DFT results

When Ga2Te2S (Imm2) is calculated with r2SCAN+rVV10 and r2SCAN, the vibrational frequency with the highest IR intensity is 372 cm-1, the infrared intensity IIR of the strongest IR-active phonon is 527 km/mol, the infrared intensity sum is 1259 km/mol and the highest infrared-active longitudinal optical mode frequency is 403 cm-1. We ran DFT (r2SCAN) on SrNiN₃ (C2/m) and found that its static relative permittivity is 10.9.